Q: What does r2SCAN + transition-state theory with a kT/h prefactor give for a dangling bond of Si3≡Si• type near the Si(001)/HfO<sub>2</sub> interface (0.6 Å into the Si from interface 1, the upper (001) face of Si against HfO2, total charge +1, reaction: Si-H → bare Si + H in a nearby bond) (remark: one path at one site in one model; the same calculation in HSE06 missed its lab check)?
A: The log10 k_−1 (k_−1 in s⁻¹, reverse step, ZPE-corrected) at 125 °C is 1.8 and the log10 k_−1 (k_−1 in s⁻¹, reverse step, ZPE-corrected) at 400 °C is 6.6.

Q: What does HISS + transition-state theory with a kT/h prefactor give for an O vacancy near the interface of SiO2 on Si0.75Ge0.25(001) strained to Si (2.0 Å into the amorphous SiO2 from interface 1, total charge +1, reaction: among the atoms of Si-H-Si, a step that breaks Si-H and forms Si-Si and O-H) (remark: one path at one site in one model; a more direct path may be much lower; the products have a lower arrangement; not checked against measurements)?
A: The log10 k_−1 (k_−1 in s⁻¹, reverse step, ZPE-corrected) at 125 °C is -8.9 and the log10 k_−1 (k_−1 in s⁻¹, reverse step, ZPE-corrected) at 400 °C is 0.3.

Task: estimate the r2SCAN + transition-state theory with a kT/h prefactor result for missing O atom near the interface of amorphous Hf<sub>0.5</sub>Zr<sub>0.5</sub>O<sub>2</sub> with amorphous SiO<sub>2</sub> (5.4 Å into the amorphous SiO2 from interface 1, total charge 0, reaction: Si-Si + H2 → Si-H + H-Si) (remark: one path at one site in one model; the products have a lower arrangement; not checked against measurements).
Answer: log10 k_−1 (k_−1 in s⁻¹, reverse step, ZPE-corrected) at 125 °C -7.7 and log10 k_−1 (k_−1 in s⁻¹, reverse step, ZPE-corrected) at 400 °C 1.0

Q: What does RPBE + transition-state theory with a kT/h prefactor give for a Ga DB backed by three As atoms near the GaAs(110)/HfO<sub>2</sub> interface (1.0 Å into the GaAs from interface 2, the lower (110) face of GaAs against HfO2, total charge 0, reaction: Ga• + H2O → Ga-OH + H) (remark: one path at one site in one model; the released atom ends up bonded, not free; not checked against measurements)?
A: The log10 k_−1 (k_−1 in s⁻¹, reverse step, ZPE-corrected) at 125 °C is 6.7 and the log10 k_−1 (k_−1 in s⁻¹, reverse step, ZPE-corrected) at 400 °C is 9.5.